Computed values

With DFT (PBEsol), we obtain for MoMg (space group Pm-3m) a density of states N(E) averaged over approximately E$_{F}$ ± 0.2 eV of 1.513 states/eV per atom and an average band velocity magnitude at E$_{F}$ of 3.789 10⁵ m/s.
With r2SCAN meta-GGA, we obtain for Fe$_{3}$Rh (space group R$\bar{3}$m, No. 166) a density of states N(E) averaged over approximately E$_{F}$ ± 0.2 eV of 0.407 states/eV per atom, an average band velocity magnitude at E$_{F}$ of 5.498 10⁵ m/s, a spin polarization P close to the Fermi level of -34.38 % and a largest single-site spin moment (m$_{max}$) of 2.848 μ_B.
Calculations on DySnPBr (space group R3m, No. 160) with rVV10 (remark: doubtful) yield a density of states N(E) averaged over approximately E$_{F}$ ± 0.2 eV of 1.061 states/eV per atom and a spin polarization P close to the Fermi level of -58.52 %.
With r2SCAN meta-GGA, we obtain for manganese sulfide (space group P6$_{3}$/mmc, No. 194) (under 10 GPa) a density of states N(E) averaged over approximately E$_{F}$ ± 0.2 eV of 0.139 states/eV per atom and a largest single-site spin moment (m$_{max}$) of 3.231 μ_B. In experiments on MnS (α, Fm-3m) at ambient pressure, the ordered moment is 5 μB (for Mn, low temperature, neutron diffraction).